Crystal  Symmetry  Case  Theory  Remark  Result
a-SiO$_{2}$ with a surface OH coverage of 4.1 per nm²  -  reaction [C2H2N3]* + Hf(NMe2)4 → NMe2* + [C2H2N3]Hf(NMe2)3 (Hf(NMe2)4 = tetrakis(dimethylamido)hafnium) at a full inhibitor layer of 1,2,4-triazole (bound by triazole + OH* → C2H2N3* + H2O; 3.4 per nm²), less one molecule per cell,, 1.45 nm² cell, gas at 10 Pa  transition-state theory on optB88-vdW//r2SCAN+rVV10  not checked against measurements; one patch of a glass that a learned potential made; the slab has a lower form; with estimated vibrations  log10 of the net rate per site in s⁻¹, ignoring competing reactions (150 °C) 4.1; log10 of the net rate per site in s⁻¹, ignoring competing reactions (250 °C) 3.2; log10 of the net rate per site in s⁻¹, ignoring competing reactions (350 °C) 1.9
oxidative addition RhH(CO)$_{3}$(g) + H$_{2}$(g) → RhH$_{3}$(CO)$_{3}$(g)  -  -  ωB97X-D3(BJ)  -  transition-state entropy at 298 K and 1 bar (relative to the separated reactants, singlet path, step 2 of 2) -119.7 J/(mol K); zero-point contribution to the transition-state enthalpy (relative to the separated reactants, singlet path, step 2 of 2) 12.2 kJ/mol
3C-SiC  F$\bar{4}$3m  Fe$_{C}$ defect, neutral, Fe relaxed off the site, like an interstitial beside a vacancy, 1e20 defects/cm³  r2SCAN + T-matrix and Boltzmann transport  this method missed its lab check  mean phonon-defect scattering rate from the mass change alone (2 THz) 0.18 ns⁻¹; mean phonon-defect scattering rate from the mass change alone (3 THz) 1.1 ns⁻¹; mean phonon-defect scattering rate from the mass change alone (4 THz) 4.6 ns⁻¹; mean phonon-defect scattering rate from the mass change alone (6 THz) 60 ns⁻¹; mean phonon-defect scattering rate from the mass change alone (8 THz) 120 ns⁻¹; mean phonon-defect scattering rate from the mass change alone (12 THz) 46 ns⁻¹
Mo(N(CH3)2) adsorbed on Mo/N-terminated β-Mo2N(001)  -  -  r2SCAN+rVV10//rev-vdW-DF2  the same calculation in rev-vdW-DF2 missed its lab check  formation energy (against Mo(s), CH4(g), NH3(g) and H2(g)) 2.54 eV